compound; system; theory; z(Mo) − z(top atoms of clean surface) [Å]; deviation of the molybdenum atom from the regular lattice position [Å]; minimum Mo–Ti interatomic distance [Å]; minimum Mo–Si interatomic distance [Å]; net Bader charge of Mo [e]; largest host-lattice atomic displacement u_max [Å]
Mo in place of one Si atom 0.7 Å below the Si/Ti-terminated TiSi(210) surface; axes b < c < a; rev-vdW-DF2; -0.53; 0.15; 2.41; 2.52; -0.81; 0.14